Simulation summary

With DFT (r2SCAN), we obtain for CsCl-type rubidium iodide (space group Pm-3m) an orientationally averaged effective hole mass (harmonic average) of 0.930 m₀ and a temperature of fusion (T_fus) of 620.0 K. When RbI (Fm-3m) is measured, the melting point is 911 K.
Calculations on CaCO3 (calcium carbonate) (space group Ama2) with DFT (PBEsol) yield an E_f of -2.3 eV atom⁻¹. In experiments on CaCO3 (R-3c), the formation enthalpy is -1206.9 kJ/mol (298 K).